Calculated properties

[anisotropic Eliashberg theory in PBEsol, with spin-orbit coupling] ZrNbPt6 (space group P4/mmm): T_c (anisotropic Eliashberg + SOC) = 0.0 K
[anisotropic Eliashberg theory in PBEsol, with spin-orbit coupling] Ta2Ru3Pd3 (space group Pmmm): T_c (anisotropic Eliashberg + SOC) = 0.0 K
[anisotropic Eliashberg theory in PBEsol, with spin-orbit coupling] LaRhSn (space group P-62m): T_c (anisotropic Eliashberg + SOC) = 3.9 K